First-principles data

SrCaPd4P4 (Cmmm)
functional: LAK
remark: doubtful: it includes the strain energy of another functional's geometry
ΔHf: -0.8 eV/atom

L21 ZrNi2Al, lattice fixed to that of ZrNi2Ga
functional: GGA-PBEsol
net magnetization: 0.0 μ_B/atom

B2NP (I-42d), +0.5% biaxial strain in the (110) plane
functional: GGA-PBEsol
strain perpendicular to the (110) plane: -0.140 %

zinc-blende GaP, P = 2 GPa
functional: DFT-LDA
calculated E_gap: 1.4 eV
experiment: GaP (F-43m): band gap = 2.24 eV (p-type)